Calculated properties

With r2SCAN meta-GGA, we obtain for Sb on As's site at the perfect screw dislocation in GaAs (space group F-43m) (Burgers vector 1/2⟨110⟩, line along ⟨110⟩, core structure: glide set, reconstructed with a double period, one defect per 16.0 Å of line) a Sb nearest-neighbour distance at the dislocation core (q = 0) of 2.59 Å, a Loewdin partial charge of the antimony atom at the dislocation core, for overall defect charge 0 of 0.32 e, a distance of the lowest-energy site from the dislocation core centre, charge state 0 of 0.7 Å and a Voronoi excess volume, before segregation, of its most favourable core site at charge 0 of 5.6 %.